Calculated properties

Q: What does r2SCAN+rVV10 give for Li5Pt2 in Ibam, orthorhombic?
A: The V/N is 14 Å³/atom.

Task: estimate the DFT-PBEsol result for BaPtSb in P-6m2.
Answer: line resistivity at 8 nm linewidth and 300 K (square cross-section) 49.6 μΩ-cm

Q: What does r2SCAN+rVV10 with independent particles and HSE06's gap, where absorption reaches 1 per μm give for K3Cu3As2 in R-3m?
A: The photon energy at which the absorption coefficient reaches 1 μm⁻¹ is 2.07 eV.

Q: What does DFT-r2SCAN give for TaIr in Pmma, orthorhombic?
A: The formation energy is -0.6 eV atom⁻¹.

Task: estimate the DFT-HSE06 result for In3AsTe3 in Pm.
Answer: calculated E_gap 0.3 eV

Task: estimate the DFT-r2SCAN result for lutetium(III) oxide (Lu2O3) in Pbcn, orthorhombic.
Answer: modulus of rigidity (G) 81 GPa and elastic modulus 211 GPa
As measured, Lu2O3 (Ia-3) has a Young's modulus of 204 GPa. As measured, Lu2O3 (Mn2O3 type, Ia-3) has a shear modulus of 69.31 GPa (polycrystal, 293 K, 96% dense, resonance).

Q: What does DFT-r2SCAN give for SrCa2Au5 in Amm2, orthorhombic?
A: The ρ is 10.07 g/cm3, the crystal binding energy relative to isolated atoms is 3.67 eV atom⁻¹ and the DOS at the Fermi level is 0.29 per eV per atom.

Task: estimate the r2SCAN+rVV10 result for LiAlF4 in Cccm.
Answer: calculated E_gap 8.3 eV

Q: What does r2SCAN+rVV10 give for thallium tetrathiophosphate (Tl3PS4) in I-43m, cubic?
A: The ρ is 5.98 g/cm3, the formation energy ΔEcp relative to the most competing phases is 54 meV/atom and the crystal binding energy relative to isolated atoms is 3.32 eV atom⁻¹.
Experiment gives Tl3PS4 (K3PS4 type, Pnma) a density of 6.04 g/cm³ (X-ray density, X-ray diffraction).

Task: estimate the DFT-r2SCAN result for Li2LaTa2O7 in I4/mmm.
Answer: ρ 7.24 g/cm3, formation energy ΔEcp relative to the most competing phases 53 meV/atom, crystal binding energy relative to isolated atoms 6.62 eV atom⁻¹ and DOS at the Fermi level 0.11 per eV per atom

Q: What does a calculation of effective masses (r2SCAN on HSE06's structure, without spin-orbit coupling) give for lead metatantalate (PbTa2O6) in P-31m, trigonal?
A: The r²SCAN mean hole effective mass mh* is 0.69 mₑ, the electron DOS mass is 2.64 mₑ, the electron effective mass in the lightest direction is 0.77 mₑ, the largest principal value of the conduction-band effective mass tensor is 1.13 mₑ, the CB to CB+1 separation ΔE at the CBM k-point is 0.74 eV and the valence-band DOS effective mass is 0.68 mₑ.

Task: estimate the DFT-HSE06 result for Tl2HgZnS4 in P3m1, trigonal.
Answer: calculated smallest direct gap 1.12 eV

Q: What does DFT-r2SCAN give for Lu2Ni3B6 in Cmmm (remark: the magnetic order is undecided)?
A: The magnetic moment is 0.0 μB per atom.

Task: estimate the DFT-r2SCAN result for LaNi2Al5 in Immm, orthorhombic.
Answer: calculated E_gap 0.0 eV

Q: What does optB86b-vdW give for tin diiodide (SnI2) in P-3m1, trigonal?
A: The formation energy is -0.5 eV atom⁻¹.
Measurements on SnI2 (C2/m) find a formation enthalpy of -0.4958 eV/atom (298 K).

Task: estimate the r2SCAN, from the Fermi surface result for NaAg2Sb in Cmcm, orthorhombic.
Answer: average plasma frequency 3.76 eV

Q: What does r2SCAN+rVV10 give for RbKPdTe2 in Imm2, orthorhombic?
A: The static dielectric constant is 9.

Task: estimate the r2SCAN+rVV10 result for TlNi2S3 in P-3m1, trigonal.
Answer: V/N 19 Å³/atom

Task: estimate the r2SCAN+rVV10 result for BaZnSb in P3m1.
Answer: ρ 5.90 g/cm3, formation energy ΔEcp relative to the most competing phases 128 meV/atom, crystal binding energy relative to isolated atoms 3.02 eV atom⁻¹ and DOS at the Fermi level 0.60 per eV per atom

Q: What does DFT-r2SCAN give for GeO(SO4) in C2/c, monoclinic (element: O)?
A: The average screening-induced shift of the oxygen 1s level is 2.66 eV.

Task: estimate the r2SCAN+rVV10, from the optical spectrum result for RePt6Cu2 in P-3m1, trigonal.
Answer: Drude plasma energy ħω_p 6.56 eV

Q: What does DFT-r2SCAN give for Ni3Sn-type ZrNi3?
A: The formation energy is -0.4 eV atom⁻¹.

Q: What does r2SCAN+rVV10 give for sodium tin bromide (NaSnBr3) in P31c, trigonal?
A: The max. thickness-shear k² is 7.1 %.

Task: estimate the rev-vdW-DF2 result for NaNb2O4Br3 in Cmm2.
Answer: formation energy -2.1 eV atom⁻¹